DFT results

OH-terminated amorphous Al2O3 (7.2 OH nm⁻²), surface Al atom (bonded to 5 O, and to O of the adsorbate; 1.8 Å below the adsorbate-free surface's top heavy atom) beside intact adsorbed Hf(OMe)4, coverage 0.90 per nm² | r²SCAN ΔSCF on r²SCAN+rVV10 geometries (remark: its lab check passed, but had no case like this; one small patch, and a learned potential made the glass; the surface is metastable, as it has a lower form; partly dissociated, with a bond stretched by over 18%; its calibration, in a metal, may not carry over; a bond of the surface opens) | Al 2p3/2 BE (vs. E_vac of the adsorbate-free surface, one-point calibration to experiment) 79.74 eV